compound & space group & theory & result \\
\hline
MnAu7 & I4/mmm & DFT (r2SCAN) & distance between nearest gold atoms 2.86 Å; Mn–Au nearest-neighbor distance 2.86 Å \\
intermetallic Zr$_6$WIr$_5$ & Immm, #71 & DFT (r2SCAN) & Zr–Ir nearest-neighbor distance 2.78 Å; Zr–W nearest-neighbor distance 2.86 Å \\